Computed values

HfSnO3 (R-3) was studied in a calculation of effective masses (r2SCAN on HSE06's structure, without spin-orbit coupling), where its magnitude of the exchange splitting of the valence band edge equals 0.00 eV.

Within a calculation of effective masses (r2SCAN on HSE06+D3's structure, without spin-orbit coupling), InSbS3 (Pnma) is found to have a magnitude of the exchange splitting of the valence band edge of 0.00 eV.

Within a calculation of effective masses (r2SCAN on HSE06's structure, without spin-orbit coupling), AlSn2TaO6 (R3) is found to have a magnitude of the exchange splitting of the valence band edge of 0.00 eV.

clinopyroxene NaInGe2O6 was studied in a calculation of effective masses (r2SCAN on HSE06's structure, without spin-orbit coupling), where its magnitude of the exchange splitting of the valence band edge equals 0.00 eV.